Computed values

[r2SCAN] orthorhombic NiV₂Ta [#40]: mean distance from V to its 14 nearest neighbours = 2.782 Å